C (Fd-3m), B on C's site next to Mg on C's site, charge 0, spin 1/2, about Cs symmetry, nucleus: C with 4 C at 1.53 to 1.55 Å, 2.34 Å from the atom with the most spin, mean of 2 alike by PBEsol on HSE06 geometries -> isotropic ¹³C hyperfine coupling a 21.6 MHz, axial ¹³C hyperfine coupling b (A∥ = a + 2b) 4.40 MHz, net spin on the atom (in its Voronoi cell) 0.033 electrons
4H-SiC, Rh at an interstitial site (Rh_{i}), 4H polytype, charge +2, spin 1/2, about Cs symmetry, nucleus: C with 4 Si at 1.86 to 2.01 Å and 1 Rh at 2.22 Å, 2.22 Å from the atom with the most spin by DD-PBE0 on HSE06 geometries -> isotropic ¹³C hyperfine coupling a 43.5 MHz, axial ¹³C hyperfine coupling b (A∥ = a + 2b) 6.82 MHz, net spin on the atom (in its Voronoi cell) 0.070 electrons